optPBE-vdW gives the (10-11) Ag3CuIn3 surface [P63/mmc] (film thickness 7.6 Å) a density of states within about 0.2 eV of the Fermi level of 0.434 states/eV per atom.